PBEsol predicts that orthorhombic NTaTi [Cmmm] (+3.6% shear deformation between [100] and [001]) has a calculated VBM–CBM gap of 0.00 eV.
LAK predicts that monoclinic O10Ta3V [Pm] has a calculated VBM–CBM gap of 1.46 eV.